Calculated properties

Calculations on the second intermediate in the aqueous cleavage of the Si-N bond of Si(NH2)2(OH)-NHSiH3 (a cluster model of silicon nitride) by HF with acetic acid (3 further explicit waters, etchant at 1 mol/L, its parts already together, associative path; at this point: adduct) with ωB97M-V/SMD//B3LYP-D4 yield a Wiberg bond index of the newly formed Si–F bond of 0.47.
With ωB97M-V/SMD//B3LYP-D4, we obtain for the first transition state in the aqueous cleavage of the Si-F bond of Si(OH)3-F by acid hydrolysis with H3O⁺ (no further explicit waters, etchant at 1 mol/L, associative path; at this point: Si-O forms and H transfer) a WBI(Si–F_leaving) of 0.62, a central Si atomic charge (IAO) of 2.03 e, a partial charge on the leaving fluorine from intrinsic atomic orbital analysis of -0.59 e and a Si-O WBO (bond being formed) of 0.15.